Simulation summary

| compound | system | method | remark | result |
|---|---|---|---|---|
| O-site Cl dopant in a-InGaZnO4 (3 K/ps quench) | O position, pre-defect bond distances (Å): 2.02 (Zn), 2.07 (In), 2.10 (Zn), 2.12 (In) | HISS | a learned potential made the glass; not checked against measurements; one site in one model; the ion has left its site, so it's more like an interstitial near a neutral vacancy; includes a lasting rearrangement of the glass | transition level below conduction band (+1/-1) -0.56 eV |
| N on O's site in amorphous In-Ga-Zn oxide (In:Ga:Zn = 3:2:1) | at an O site originally bonded to Ga at 1.88 Å, Ga at 1.89 Å, In at 2.25 Å, In at 2.29 Å | HISS | a learned potential made the glass; not checked against measurements, and a related check on crystals missed; a single hole may be bound too weakly; one site in one model | transition level below conduction band (+1/0) 1.25 eV; transition level below conduction band (0/-1) 1.41 eV; transition level above valence band (+1/0) 2.07 eV; transition level above valence band (0/-1) 1.91 eV |
| O-site F dopant in amorphous InGaZnO (In/Ga/Zn = 5/1/6) | O position, pre-defect bond distances (Å): 2.02 (Zn), 2.14 (In), 2.24 (Zn), 2.36 (In) | DD-PBE0 | a learned potential made the glass; not checked against measurements; one site in one model; the ion has left its site, so it's more like an interstitial near a neutral vacancy | transition level below conduction band (+1/-1) -0.49 eV |
| oxygen interstitial defect in amorphous In-Ga-Zn oxide of metal composition In:Ga:Zn = 2:1:3 | at a site where it rests at charge 0 as a peroxide ion, with O bonded to Zn at 1.95 Å, Zn at 2.13 Å, In at 2.24 Å, and O bonded to Zn at 2.02 Å, Ga at 2.16 Å, Zn at 2.47 Å | DD-PBE0 | a learned potential made the glass; not checked against measurements, and a related check on crystals missed; one site in one model; includes a lasting rearrangement of the glass | transition level below conduction band (0/-2) 0.90 eV; transition level above valence band (0/-2) 2.10 eV |
| amorphous Ga2O3 with an O vacancy | realization no. 2 of the 180-atom cell | HSE06 (relaxed in HSE06) | a learned potential made the glass; not checked against measurements; the RPA puts such levels lower in energy | transition level below conduction band (+2/0, between each charge's most stable site) 0.31 eV |
| one N atom replacing one O atom in amorphous Ga-Zn oxide (Ga:Zn atomic ratio 1:2) | on a fourfold-coordinated O site with Zn neighbors at 1.95, 1.97, 2.00 and 2.02 Å in the defect-free host | HSE | a learned potential made the glass; not checked against measurements, and a related check on crystals missed; the RPA puts such levels lower in energy; one site in one model | transition level below conduction band (+1/-1) 1.01 eV |
| hydrogen interstitial defect in amorphous In-Ga-Zn oxide of metal composition In:Ga:Zn = 1:3:2 | realization no. 1 of the 168-atom cell | HISS | a learned potential made the glass; not checked against measurements | transition level below conduction band (+1/-1, between each charge's most stable site, counting only the hydride at -1) -0.17 eV; transition level below conduction band (+1/-1, between each charge's most stable site) -0.04 eV |
| H_i defect in amorphous In-Zn oxide, cation ratio In:Zn = 5:1 | realization no. 4 of the 174-atom cell | DD-PBE0 | a learned potential made the glass; not checked against measurements | transition level below conduction band (+1/-1, between each charge's most stable site, counting only the hydride at -1) -1.14 eV; transition level below conduction band (+1/-1, between each charge's most stable site) -0.50 eV |